formula & symmetry & case & theory & result \\
\hline
(11$\bar{2}$0)-oriented Ca$_4$Sr$_2$Ba surface & P3m1, trigonal & 10.0-Å-thick slab & AM05 & density of states N(E) averaged over approximately E$_F$ ± 0.2 eV 0.996 states/eV per atom \\
MoSiC$_2$ & R3m, rhombohedral & - & DFT (PBEsol) & density of states N(E) averaged over approximately E$_F$ ± 0.4 eV 0.401 states/eV per atom \\